{"formula": "ZnZr(BO₃)₂", "sg": "R3̄, no. 148", "xc": "HSE", "calculated Eg (direct) [eV]": 5.95, "ρ [g cm⁻³]": 4.57, "energy above the convex hull of competing phases [meV atom⁻¹]": 59}
{"formula": "IOF₃", "sg": "P2₁2₁2₁, no. 19", "xc": "r2SCAN+rVV10", "calculated bandgap energy [eV]": 3.97}